First-principles data

r2SCAN+rVV10 gives an Al atom (in C3H11AlNO3; bonded to H, O and N, and to O of the surface) of the adsorbed product of the step O-AlH2(NMe3)* + O3 → O-AlH(NMe3)(OOOH)* (earlier: AlH3(NMe3) binds at O-H and loses H as H2) on (101)-oriented α-cristobalite SiO2 with a single-silanol surface concentration of 4.9 × 10¹⁴ cm⁻² (surface concentration Γ = 0.61 nm⁻²) (remark: the product may have lower forms) a bond length Al-H of 1.58 Å, a bond length Al-O of 1.80 Å, a bond length Al-N of 2.00 Å, a bond length Al-O (to the surface) of 1.70 Å and a height above the adsorbate-free surface's top heavy atom of 1.3 Å.